Computed values

Formula & Symmetry & System & Method & Remark & Result & lab value \\
\hline
ordered Mg$_{0.2}$Cd$_{0.4}$Zn$_{0.4}$O & P1 & -1% isotropic strain within the (001) plane & r2SCAN & - & a 3.313 Å; unit cell dimension b 4.740 Å; lattice parameter c 9.004 Å; volumetric mass density 5.697 g/cc; average nearest-neighbor distance 2.008 Å; minimum distance from Zn to its nearest neighbors 1.951 Å & - \\
YSc$_2$Al$_3$N$_6$ & Cm & - & PET-MAD-S 1.6 (machine-learned potential) & - & lowest optical phonon frequency at Γ (imaginary shown as negative) -59.08 cm-1 & - \\
Lu$_2$SiSe & R$\bar{3}$m & - & PBEsol & - & elastic Debye temperature θ$_D$ 271.1 K & - \\
Ga$_7$N$_2$P$_2$Sb$_3$ & R3m & - & WC & doubtful: it includes the strain energy of another functional's geometry & formation energy per atom 0.0 eV/atom & - \\
manganese(II) oxide (MnO) & P6$_3$mc & at the lattice parameters of CdO & LDA & - & largest local magnetic moment (spin contribution) 4.120 Bohr magnetons & unstrained MnO (Fm-3m): ordered moment 4.58 μB (for Mn) \\
LaPtPdIn & P6$_3$mc & - & LDA & doubtful: it includes the strain energy of another functional's geometry & formation energy per atom -0.9 eV/atom & - \\
Ti$_3$Sn & Pm$\bar{3}$m & -1.6% isotropic strain within the (001) plane & r2SCAN & - & mean carrier speed at the Fermi energy 1.937 10⁵ m/s; strain-induced change in total energy 3.168 meV/atom; average in-plane stress (σ$_{xx}$ + σ$_{yy}$)/2 (tensile > 0) -1.546 GPa & - \\
MnIn$_{12}$ & Im$\bar{3}$ & 2 GPa & r2SCAN & - & density of states within about 0.4 eV of the Fermi energy 0.457 states/eV per atom; spin polarisation near the Fermi level -15.87 %; largest local magnetic moment (spin contribution) 3.984 Bohr magnetons & - \\